DFT results

Within r2SCAN+rVV10, a free-standing (101) film of 12 cation layers cut from polar orthorhombic (Pca21) ZrO2 (polar axis c, with 3 H2O taken up on each face and 1 × (H⁺ taken off on the positive face and H⁺ added on the negative face) per 37 Å² cell) (remark: not checked against measurements) is found to have a ratio of mid-film to bulk polar displacement along the bulk polar direction of 105 %, a magnitude of the lateral cation–anion polar displacement at the film's mid-thickness of 0.207 Å and a relative cation–anion displacement at the centre of the film (positive for cations shifted towards the positive surface) of 0.224 Å.
Within r2SCAN+rVV10, a free-standing (101) slab of polar orthorhombic (Pca21) HfO$_{2}$ with 8 cation layers (polar axis c, in-plane lattice relaxed, with areas as cut, with 1 × (OH⁻ added on the positive face and H⁺ added on the negative face) per 36 Å² cell) (remark: not checked against measurements) is found to have a ratio of mid-film to bulk polar displacement along the bulk polar direction of 113 %, a magnitude of the lateral cation–anion polar displacement at the film's mid-thickness of 0.225 Å and a relative cation–anion displacement at the centre of the film (positive for cations shifted towards the positive surface) of 0.235 Å.
a free-standing (011) slab of polar orthorhombic (Pca21) Hf$_{0.5}$Zr$_{0.5}$O$_{2}$ with 6 cation layers (adsorbed OH⁻/H⁺ pairs at 1 per 37 Å² (anion on the positive face, cation on the negative), alternately stacked Hf and Zr planes, polar direction parallel to c) was studied in r2SCAN+rVV10 (remark: not checked against measurements), where its ratio of mid-film to bulk polar displacement along the bulk polar direction equals 109 %, its magnitude of the lateral cation–anion polar displacement at the film's mid-thickness equals 0.228 Å and its relative cation–anion displacement at the centre of the film (positive for cations shifted towards the positive surface) equals 0.218 Å.
Within r2SCAN+rVV10, free-standing wz-AlN(0001) (bulk space group P6_3mc, thickness of 6 cation layers) ((2×2) cell, NH$_{2}$⁻(ads) on the (+) face, H⁺(ads) on the (−) face, 4 of each per 33 Å²) (remark: not checked against measurements) is found to have a ratio of mid-film to bulk polar displacement along the bulk polar direction of 112 %, a magnitude of the lateral cation–anion polar displacement at the film's mid-thickness of 0.000 Å and a relative cation–anion displacement at the centre of the film (positive for cations shifted towards the positive surface) of 0.657 Å.
Within r2SCAN+rVV10, free-standing wz-ZnO(11$\bar{2}$0) (bulk space group P6_3mc, thickness of 10 cation layers) (with 1 NH in place of 1 O per face in a 29 Å² surface unit cell) (remark: not checked against measurements) is found to have a ratio of mid-film to bulk polar displacement along the bulk polar direction of 100 %, a magnitude of the lateral cation–anion polar displacement at the film's mid-thickness of 0.623 Å and a magnitude of the out-of-plane cation–anion polar displacement at the film center of 0.001 Å.